Within r²SCAN, an In substitutional on Ca (In_Ca) in CaBiO2I (I4mm) (1 out of 5) is found to have an energy of substitution of 4.49 eV.

Within AM05, a thin film exposing the (100) face of YInGaN3 (~11 Å thick, indexed on the ordered crystal's axes, outermost N replaced by P) (remark: doubtful: the gap is so narrow that the bands may be crossed or inverted) is found to have a calculated smallest valence-to-conduction band gap at the same k-point of 0.605 eV.

As measured, ZnO2 (Pa-3) has a formation enthalpy of -300 kJ/mol. ZnO2 (Pa-3) was studied in HSE06, where its E_f equals -0.81 eV atom⁻¹.

The (100) surface of SrMg2Ag4 (I4/mmm) (3.6 Å film) was studied in r²SCAN, where its E_surf equals 0.98 J/m2.

a (11-20)-oriented PdNi5 surface (P-6m2) (t_film = 5.1 Å) was studied in r²SCAN, where its density of states N(E) averaged over approximately EF ± 0.2 eV equals 0.912 states/eV per atom, its electron spin polarization in an energy window around EF equals -64.41 % and its largest local spin magnetic moment μ_spin equals 1.018 Bohr magnetons.

Within rMS-RPBEl, Sr4RuGaO8 (Cmmm) (remark: not the ground state; doubtful) is found to have a calculated width of the largest electronic gap close to EF of 0.988 eV.

Within r²SCAN+rVV10, a N substitutional on O (N_O) (4-fold site) in Mn2Sb2O7 (Fd-3m) (1 out of 28) (remark: not the ground state; doubtful: it includes the strain energy of another functional's geometry) is found to have an energy of substitution of 4.31 eV.

Within PBEsol, YZn2Al2 (I4/mmm) is found to have a density of states N(E) averaged over approximately EF ± 0.4 eV of 0.278 states/eV per atom.